Computed values

With rev-vdW-DF2, we obtain for Ta(NH<sub>3</sub>)F<sub>4</sub>(ads) → Ta(NH<sub>3</sub>)F<sub>3</sub>(ads) + F(ads) on ε-TaN(10-11) (N termination) (remark: the barrier may be too low, as DFT didn't follow the whole path) a length of the breaking Ta-F bond in the transition state of 2.70 Å, a rigid-slab imaginary frequency at the first-order saddle point, given as a positive number of 81 cm^-1, a q<sub>Bader</sub>(ads) at the TS of -0.43 e and a ΔZPE‡ (forward) of 0.00 eV.